DFT results

Compound  Symmetry  System  Method  Remark  Result
pristine RuAl (110) facet  -  N atom (bonded to 2 C and Hf, and to Ru of the surface; one of 2 alike) of intact adsorbed HfCp(NMe2)3, coverage 1.00 × 10¹⁴ cm⁻²  r2SCAN+rVV10  partly dissociated, with a bond stretched by over 18%; at best metastable, as a reacted form is lower  shortest N–C bond length 1.46 angstrom; d_max(N–C) 1.47 angstrom; N–Hf bond length 2.13 angstrom; d(N–Ru_surf) 2.25 angstrom; height relative to the topmost heavy atom of the surface before adsorption 2.4 angstrom
gaseous SnH2(PH3)  -  -  PBE0-D3(BJ)  -  magnitude of the dipole moment 3.35 D; E(HOMO) -6.01 eV; calculated ε_LUMO − ε_HOMO 4.84 eV; vibrational zero-point energy 100.0 kJ/mol; standard-state entropy at 298 K 316 J/(mol K); strongest IR band position (harmonic) 1692 cm⁻¹
gas-phase reaction ScCl₂I⁻ → ScClI + Cl⁻  -  -  ωB97M-V//ωB97X-D3(BJ)  not checked against measurements; unsure, as CCSD(T) disagrees  dissociation energy D_0 3.51 eV
a-HfO₂ slab with 6.7 surface OH per nm²  -  reaction [C2H2N3]* + Hf(NMe2)4 → NMe2* + [C2H2N3]Hf(NMe2)3* (Hf(NMe2)4 = tetrakis(dimethylamido)hafnium) at a full inhibitor layer of 1,2,4-triazole (bound by triazole + OH* → C2H2N3* + H2O; 4.2 per nm²), less one molecule per cell,, 1.19 nm² surface unit cell, gas-phase pressure of 10 Pa  transition-state theory on r2SCAN+rVV10  not checked against measurements; from a constrained structure, not a true saddle; one patch of a glass that a learned potential made; the product can fall back, so it assumes a further step that takes 1 s; with estimated vibrations  common logarithm of the net per-site reaction rate in s⁻¹ at 150 °C, competition from other reactions ignored -10.6; common logarithm of the net per-site reaction rate in s⁻¹ at 250 °C, competition from other reactions ignored -12.5; common logarithm of the net per-site reaction rate in s⁻¹ at 350 °C, competition from other reactions ignored -13.8
Cl/Si₀.₅Ge₀.₅(100)-(2×1) (two Cl per dimer, one on each atom)  -  Si2H6 adsorbed, 1.22 nm² periodic slab model  HSE06-D3(BJ)//r2SCAN+rVV10  not checked against measurements; a lower, reacted state exists; one random arrangement of the alloy  ΔE_ads for the molecularly adsorbed state (negative = stable) -0.31 eV
bare C54-TiSi2(001)  -  reaction SiMe2(NMe2)2 → SiMe2(NMe2)* + NMe2* (with further changes of bonds; SiMe2(NMe2)2 = bis(dimethylamino)dimethylsilane), 1.57 nm² cell, gas at 10 Pa  transition-state theory on r2SCAN+rVV10  this method missed its lab check on sticking probabilities; a lower path may exist; other bonds change too; the product can fall back, so it assumes a further step that takes 1 s; the slab has a lower form  common logarithm of the net per-site reaction rate in s⁻¹ at 150 °C, competition from other reactions ignored 4.0; common logarithm of the net per-site reaction rate in s⁻¹ at 250 °C, competition from other reactions ignored 1.7; common logarithm of the net per-site reaction rate in s⁻¹ at 350 °C, competition from other reactions ignored -1.0; common logarithm of the net per-site reaction rate in s⁻¹ at 450 °C, competition from other reactions ignored -2.9
SiO on Rh(211)  -  -  optB88-vdW//rev-vdW-DF2  the same calculation in rev-vdW-DF2 missed its lab check  E_ads (negative if bound) -3.77 eV; formation energy taking H₂O(g), SiH₄(g) and H₂(g) as reference states -2.55 eV
association complex formed by AlF₃ and Al(CH₃)₂Cl in the gas phase before they exchange ligands to yield AlClF₂ and Al(CH₃)₂F  -  calculated as a singlet  ωB97X-D3(BJ)  -  entropy with respect to the infinitely separated reactants (298 K, 1 bar) -172.8 J/(mol K); internuclear distance R(Al–Al) of the extra bond between the two reacting species 2.65 angstrom; aluminum–aluminum Mayer bond order for the additional bond joining the two reactants 0.14; Al–C distance for the extra bond between the two reactants 2.06 angstrom; Mayer bond order for the additional inter-reactant Al-C bond 0.68; Hirshfeld group charge Q of the atoms originating from the first reactant -0.14 e
La₂Ni₂Zn  Immm, #71  r2SCAN-relaxed structure, a < b < c  r2SCAN meta-GGA  -  specific Sharvin conductance, (001) plane 0.350 ×10¹⁵ S/m²; specific Sharvin conductance, (100) plane 0.562 ×10¹⁵ S/m²; specific Sharvin conductance, (010) plane 0.491 ×10¹⁵ S/m²; specific Sharvin conductance, (110) plane 0.520 ×10¹⁵ S/m²; specific Sharvin conductance, (101) plane 0.528 ×10¹⁵ S/m²; specific Sharvin conductance, (011) plane 0.469 ×10¹⁵ S/m²
reaction Ru(EtCp)(dmpd)* → Ru(CH3C(CH2)CHC(CH2)CH2)(EtCp)* + H* on Ru(10-15)  -  dmpd: 2,4-dimethylpentadienyl  harmonic transition-state theory on rev-vdW-DF2  this method missed its lab check on barriers; the barrier may be far too high, as the path may not begin at the reactant's lowest pose  log10 kf(200 °C) in s⁻¹ 3.0; log10 kf(300 °C) in s⁻¹ 4.7; log10 kf(400 °C) in s⁻¹ 6.0; log10 of the reverse reaction rate per site in s⁻¹ at unit coverages and 300 °C -8.3; log10 of the reaction probability per gas-surface collision at 300 °C 0.0
initially bare AlN(10-10), after adsorbing 4.3 HBr per nm²  -  0.93 nm² cell  HSE06//r2SCAN+rVV10  -  vacuum level offset between the modified and unmodified surfaces (modified minus unmodified), referenced to the bulk-like region of the slab 1.67 eV
the reaction CH3CHCH2* → CH3CHCH* + H* on Si-terminated hexagonal MoSi2(10-11)  -  -  rev-vdW-DF2  -  d(C–H) at the transition state for the bond being cleaved 1.61 angstrom; magnitude of the imaginary vibrational wavenumber at the saddle point, slab kept rigid 1038 cm⁻¹; Bader charge on the adsorbate in the transition state (net) -1.48 e; ΔZPE‡ (forward) -0.16 eV
one Li adatom on free-standing graphene with an alternating N,O rim-substituted divacancy (4 substituted sites)  -  -  rev-vdW-DF2 on r2SCAN+rVV10 geometries  the same calculation in r2SCAN+rVV10 missed its lab check  Eb at the lowest-energy site, relative to the free atom (positive = bound) 3.96 eV; energy of the lowest-energy site referenced to the adatom on the pristine sheet -2.65 eV
1,3-diisopropyltriazene adsorbed on bare Cu(111)  -  coverage 0.67 per nm², intact  rev-vdW-DF2  -  minimum N-Cu distance between adsorbate N and surface Cu 2.04 angstrom
amorphous InGaZnO4 (cooled at 270 K/ps)  -  In atom (bonded to 6 O at 2.13 to 2.34 Å), defect-free, quenched sample 1  LAK on r2SCAN geometries  such values missed their lab check, which had only other elements; a learned potential made the glass; the sign means little, as η is near 1  ¹¹⁵In quadrupole coupling C_Q (eQV_zz/h) -72 MHz
clean strained Si(001)-(2×1), ε∥ = −1.5%  -  reaction As (second layer) + Si (top layer) → As (top layer) + Si (second layer) (direct exchange between the top two layers; the two bonded atoms swap places directly, with no adatom or vacancy to help), 2.29 nm² simulation cell  transition-state theory on r2SCAN+rVV10  not checked against measurements  log₁₀ of the first-order rate constant for barrier crossing at 400 °C, in s⁻¹ 5.3; log₁₀ of the first-order rate constant for barrier crossing at 600 °C, in s⁻¹ 7.2; log₁₀ of the first-order rate constant for barrier crossing at 800 °C, in s⁻¹ 8.3; log₁₀ of the first-order rate constant for barrier crossing at 1000 °C, in s⁻¹ 9.1
bimolecular gas-phase abstraction step H + IrCl₃ → IrCl₂ + HCl  -  -  transition-state theory with Eckart tunneling on CCSD(T)//ωB97X-D3(BJ)  not checked against measurements; in ωB97M-V at 300 °C it's limited by collisions, so only an upper bound; overstated, as the saddle lies below the reactants; strong spin-orbit coupling is left out; its basis overbinds saddles with such heavy atoms, so the barrier is probably too low  log10(k∞/cm³ molecule⁻¹ s⁻¹) at 100 °C -8.7; log10(k∞/cm³ molecule⁻¹ s⁻¹) at 200 °C -8.6; log10(k∞/cm³ molecule⁻¹ s⁻¹) at 300 °C -8.6; log10(k∞/cm³ molecule⁻¹ s⁻¹) at 400 °C -8.5
atomic titanium on Al-terminated gamma-TiAl(110)  -  periodic surface cell of 1.37 square nanometres  r2SCAN+rVV10//rev-vdW-DF2  not checked against measurements; the energy of spin polarization is rev-vdW-DF2's; the slab's lower magnetic state isn't used  average formation energy per adsorbate at a coverage of 0.7 nm⁻², relative to bulk Ti 0.61 eV
surface reaction CCHCH₂CHCCH₂CH₂CHO(ads) + O(ads) → CCHCH₂CHCCH₂CH₂CO(ads) + OH(ads) on Ir(111)  -  -  harmonic transition-state theory on RPBE//rev-vdW-DF2  -  log10 of the forward rate coefficient in s⁻¹ per surface site at 200 °C, for unit coverages of the reactants 7.9; log10 of the forward rate coefficient in s⁻¹ per surface site at 300 °C, for unit coverages of the reactants 8.8; log10 of the forward rate coefficient in s⁻¹ per surface site at 400 °C, for unit coverages of the reactants 9.5; log10 of the reverse reaction rate per site in s⁻¹ at unit coverages and 300 °C 2.0
HfSiO₄  I4₁/amd, #141  pair made of a H interstitial defect and a H interstitial defect, lowest-energy configuration for each charge state  r2SCAN meta-GGA  not checked against measurements  algebraically smallest eigenvalue of Pij, the elastic dipole tensor, in the 0 charge state (positive if the crystal expands) 1.1 eV; intermediate principal elastic dipole component, charge 0 (sign convention: positive = expansive) 3.4 eV; largest eigenvalue of the defect force-dipole tensor at charge 0 (positive when the defect expands the lattice) 9.0 eV
the reaction cyclo[C(CH2CH3)CH2CH2CHCH]* → EtCpH* + H* on Al/Co-terminated CoAl(110)  -  EtCpH: 1-ethylcyclopentadiene  harmonic transition-state theory on RPBE//rev-vdW-DF2  -  log10 kf(200 °C) in s⁻¹ 7.4; log10 kf(300 °C) in s⁻¹ 8.3; log10 kf(400 °C) in s⁻¹ 9.0; log10 of the reverse reaction rate per site in s⁻¹ at unit coverages and 300 °C 3.2
gas-phase silyl-transfer TS leading from the reactants ZnCl₂ and SiHCl₃ to the products Zn(SiCl₃)Cl and HCl  -  along the singlet reaction coordinate  ωB97X-D3(BJ)  -  interatomic distance R(Zn-Cl) of the cleaving bond 2.50 angstrom; Mayer bond order (MBO) of the Zn–Cl bond being broken 0.39; interatomic distance R(H-Si) of the cleaving bond 2.39 angstrom; Mayer bond order (MBO) of the H–Si bond being broken 0.13; length of the developing zinc–silicon bond 2.91 angstrom; Mayer bond order (MBO) of the Zn–Si bond being formed 0.16
isolated neutral Li–Sr diatomic system  -  zero of energy at infinitely separated atoms, lowest electronic state obtained  scalar-relativistic ωB97M-V  not checked against measurements  interaction energy at a separation of 1.4 Å 9.527 eV; interaction energy at a separation of 1.5 Å 7.184 eV; interaction energy at a separation of 1.6 Å 5.579 eV; interaction energy at a separation of 1.8 Å 3.643 eV; interaction energy at a separation of 2 Å 2.535 eV; interaction energy at a separation of 2.2 Å 1.792 eV
B-Gd co-doped wurtzite AlN with 12.5% B and 12.5% Gd on the cation sites  -  fully relaxed, single Al₃₆B₆Gd₆N₄₈ SQS  r2SCAN+rVV10  -  average Bader charge per Al atom 2.49 e; average Bader charge per Gd atom 1.88 e; average Bader charge per B atom 2.24 e; average Bader charge per N atom -2.38 e